| Crystal | Space group | System | Functional | Result |
|---|---|---|---|---|
| AmOBr | - | yttrium substitutional on americium (Y(Am)) in a sheet, x_Y = 12.5% | PBEsol | height between the outermost atoms 5.640 Å; mean distance from the doped site to its 4 nearest neighbours 2.222 Å; change in area per atom -0.253 % |
| stannite SnZnCu2S4 | - | niobium substitutional on tin (Nb(Sn)), sublattice concentration 1/4 | r2SCAN | lattice constant a 5.416 Å; lattice constant c 10.74 Å; mean distance from the doped site to its 4 nearest neighbours 2.364 Å; change in volume per atom -0.656 % |
| Hf2N2Se | Immm, no. 71 | (100) facet, 12.4 Å slab | r2SCAN | ionization potential 4.15 eV |
| VWTa2S8 | Pmm2, no. 25 | - | r²SCAN+D3(BJ) | net moment 0.19 μB per atom |